Computed values

## rock-salt ZrN (Fm-3m)
DFT (r2SCAN) results
enthalpy of formation: -1.9 eV atom⁻¹
observed: formation enthalpy = -87 kcal/mol, or -1.89 eV/atom (298 K)